Simulation summary

cubic Ag (Fm-3m), (111) cleavage through a layer of substitutional Cu on Ag sites, 1 Cu per 4 primitive in-plane unit cells (planar density 3.42 × 10¹⁴ cm⁻²), electrically neutral cell, fracture plane between layers initially 2.37 Å apart
functional: r2SCAN+rVV10 on r2SCAN geometries
remark: not checked against measurements
change in work of separation per Cu solute atom vs. the undoped crystal, without surface relaxation: 0.20 eV
ideal cleavage strength (rigid separation, estimated at the opening where the r2SCAN stress peaks): 14.8 GPa
estimated change in peak cohesive stress (σ_max − σ_max,pure)/σ_max,pure at the r2SCAN peak-traction opening: 6.0 %

hexagonal Ru (P63/mmc), (0001) cleavage through a layer of substitutional Cu on Ru sites, 1 Cu per 4 primitive in-plane unit cells (planar density 3.95 × 10¹⁴ cm⁻²), electrically neutral cell, fracture plane between layers initially 2.13 Å apart
functional: r²SCAN
remark: not checked against measurements
change in work of separation per Cu solute atom vs. the undoped crystal, without surface relaxation: -1.08 eV
maximum traction under rigid separation: 35.3 GPa
relative shift of the maximum traction from the pure-crystal value: -10.8 %